Crystal; Case; Functional; Remark; Result
SF6/α-Al2O3(0001) (clean surface); molecularly adsorbed at 0.73 per nm²; RPBE-D3//r2SCAN+rVV10; not checked against measurements; adsorption energy E_ads (negative = exothermic) -0.29 eV
MoO2Cl2 adsorption complex on hydroxylated m-HfO2(-111) (2.3 terminal OH/nm², 2.3 bridging OH/nm², 2.3 H2O/nm²); molecularly adsorbed at 0.76 per nm²; ωB97M-V//r2SCAN+rVV10; "not checked against measurements; a bond of the surface opens"; adsorption energy E_ads (negative = exothermic) -2.26 eV
ZrCp(NMe2)3 adsorbed on α-cristobalite SiO2(101) with 4.9 Si-CH3 per nm²; molecularly adsorbed at 0.61 per nm²; ωB97M-V//r2SCAN+rVV10; not checked against measurements; adsorption energy E_ads (negative = exothermic) -0.72 eV
SiH3Cl on β-Si3N4(0001) with surface coverages of 6.0 NH2/nm² and 6.0 NH/nm²; molecularly adsorbed at 0.67 per nm²; RPBE-D3//r2SCAN+rVV10; not checked against measurements; adsorption energy E_ads (negative = exothermic) -0.47 eV
HCOOH on the 2×1 reconstructed Si(100) surface terminated by one Cl per dimer atom; molecularly adsorbed at 0.85 per nm²; rev-vdW-DF2//r2SCAN+rVV10; "not checked against measurements; at best metastable, as a reacted form is lower in r2SCAN+rVV10"; adsorption energy E_ads (negative = exothermic) -0.18 eV
AlI* on Mo(321); -; r2SCAN+rVV10//rev-vdW-DF2; the same calculation in rev-vdW-DF2 missed its lab check; "E_ads (negative if bound) -4.69 eV; formation energy relative to Al(s), HI(g) and H2(g) -3.83 eV"
Ru(CO)5(ads) on H-precovered Ru(0001) with an H areal density of 10.1 × 10^14 cm⁻²; supercell area of 1.59 nm²; r2SCAN+rVV10//rev-vdW-DF2; "the same calculation in rev-vdW-DF2 missed its lab check on clean surfaces; a ligand is bound by another atom than usual; an adsorbed state may be short-lived; it may split as it lands; the search may have missed a lower arrangement of the layer"; E_ads (negative if bound) -4.35 eV